DFT results

Task: estimate the DFT (r2SCAN) result for gallium(III) arsenide [F4̄3m] (uniaxial strain ⊥ (111), zero transverse strain) (remark: past the first instability in r2SCAN).
Answer: in-plane normal stress σ_[11̄0] at σ_max (+ for tension) 2.02 GPa, in-plane normal stress perpendicular to [11̄0] at maximum stress (tension positive) 2.02 GPa, shortest Ga–As bond length at peak stress among bonds present in the unstrained crystal 2.5 Å and largest separation of initially neighbouring gallium and arsenic atoms at the highest stress reached 2.83 Å